DFT results

When V<sub>2</sub>CoNi<sub>2</sub>Si<sub>4</sub> [P3m1] is calculated with MACE-MPA-0 (machine-learned potential), the elastic constant C44 is 65.35 GPa, the Poisson's ratio (Hill average) is 0.340, the longitudinal speed of sound in a polycrystal is 6.532 km/s, the transverse speed of sound in a polycrystal is 3.216 km/s and the elastic Debye temperature is 449.8 K. When Sn replacing Ga (Sn<sub>Ga</sub>) in Y<sub>2</sub>ScGa<sub>2</sub> [P4/mbm] (1 in 12) is calculated with r²SCAN, the density of states within about 0.4 eV of the Fermi level is 0.807 states/eV per atom. When a (110)-oriented surface of TiNbMoAl [P4mm] (4.6 Å film) is calculated with r²SCAN, the computed band gap is 0.00 eV. We ran PBEsol+DMFT on Co replacing Pt (Co<sub>Pt</sub>) in PtAu<sub>2</sub>Zn [I-4m2] (1 in 8) and found that its largest lasting moment of a d shell in the paramagnet is 1.630 μB and its largest instantaneous moment of a d shell is 1.836 μB. We ran HSEsol on the (001) surface of Na3Ca2TaO6 [Fddd] (14.6 Å film) and found that its electron affinity is 0.74 eV. We ran HSE on a (11-20)-oriented surface of ordered Ga<sub>0.25</sub>Al<sub>0.75</sub>As<sub>0.25</sub>Sb<sub>0.75</sub> [P3m1] (8.5 Å film) and found that its computed band gap is 1.83 eV. We ran GGA-PBEsol on BaMgS<sub>2</sub> [Pnma] (remark: without LO-TO splitting) and found that its top optical phonon is 408 cm-1. When MgMn<sub>2</sub>Cl<sub>6</sub> [C2/m] is calculated with rVV10 (remark: not the ground state; without LO-TO splitting), the top optical phonon is 307 cm-1. When N replacing O (N<sub>O</sub>) (site 3 of 3) in Na<sub>2</sub>TeO<sub>3</sub> [P2<sub>1</sub>/c] (1 in 24) is calculated with r²SCAN, the substitution energy is 5.05 eV. When CsTe<sub>4</sub> [P2<sub>1</sub>/c] is calculated with HSE, the computed widest gap near the Fermi level is 1.103 eV and the computed gap between filled and empty levels is 1.103 eV. We ran HSE on Cr replacing Fe (Cr<sub>Fe</sub>) in NbFeB<sub>4</sub> [P6/mmm] (1 in 4) and found that its density of states within about 0.4 eV of the Fermi level is 0.194 states/eV per atom, its spin polarisation near the Fermi level is -18.84 %, its net spin moment of the cell is 7.358 μB and its largest spin moment on one atom is 2.498 μB. We ran GGA-PBEsol on Cs4PdPtTe4 [C2/m] and found that its mean electron mass is 0.73 m_e. We ran r²SCAN on a neutral vacant Rh site (Va<sub>Rh</sub>) in Ir<sub>7</sub>Rh [Fm-3m] (32-atom cell) and found that its mean outward shift of the defect site's first shell of neighbours is -0.019 Å and its largest shift of a host atom is 0.019 Å. We ran SevenNet-l3i5 (machine-learned potential) on V<sub>3</sub>Rh<sub>7</sub> [C2/m] (remark: doubtful: it relaxed to a cell whose proportions differ from the given one's by over 8%) and found that its bulk modulus is 225 GPa. We ran GGA-PBEsol on a (100)-oriented surface of Ru<sub>2</sub>Si [C2/m] (19.4 Å film) and found that its surface energy is 3.04 J/m2. We ran GGA-PBEsol on BeCdHg<sub>6</sub>Se<sub>8</sub> [P-42m] and found that its computed gap between filled and empty levels is 0.000 eV.